hybrid DFT (HSE06) predicts that MgPb3S4 in C2/m has an E_form of -0.8 eV atom⁻¹.
DFT (r2SCAN) predicts that RaP2O6 in P-31m has an average electron effective mass of 0.51 m_0.
DFT (r2SCAN) predicts that cubic zinc dioxide (+3% uniaxial strain along [111], other dimensions held) has a strain-induced change in total energy of 6.626 meV atom⁻¹ and a uniaxial normal stress (compression negative) of 7.384 GPa.
PET-OMat-S (machine-learned potential) gives CaZn2O3 in P3m1 (at 3 GPa) a V/N of 14 Å^3/atom.
DFT (r2SCAN) predicts that BaCu3O4 in Cmmm (+2.25% uniaxial strain along [001], other dimensions held) (remark: doubtful) has a net magnetization of 0.0 μB per atom.
DFT (r2SCAN) predicts that Ag3BiSe4 in I-42m, No. 121 has an average DOS within approximately ±0.2 eV of the Fermi level of 0.514 states/eV per atom and an energy relative to the Pc phase of -29.79 meV atom⁻¹.
LAK predicts that Zr3Ti3GaBi2 in P-62m, No. 189 (+2.4% biaxial strain in the (0001) plane) has a calculated VBM–CBM gap of 0.0 eV.
hybrid DFT (HSE06) gives ordered CaHg3S2.5Se1.5 in P3m1, No. 156 a calculated VBM–CBM gap of 0.4 eV.
DFT-PBEsol gives In4AlN4As in R3m, No. 160 (-1.2% uniaxial strain along [0001]) (remark: doubtful) a strain-induced change in total energy of 1.282 meV atom⁻¹.
DFT-PBEsol predicts that Cs2RbAuF6 in Fm-3m, No. 225 (remark: doubtful: a missing or small moment may come from starting with too little spin, or none) has an average DOS within approximately ±0.2 eV of the Fermi level of 0.985 states/eV per atom.
hybrid DFT (HSE06) gives CsRbCaFeH6 in P3m1, No. 156 (remark: doubtful) a direction-averaged hole mass mh (harmonic mean) of 8.896 m_0.
DFT-PBEsol predicts that germanium(IV) selenide in I-42d, No. 122 (at 4 GPa) has an average electron effective mass of 0.34 m_0.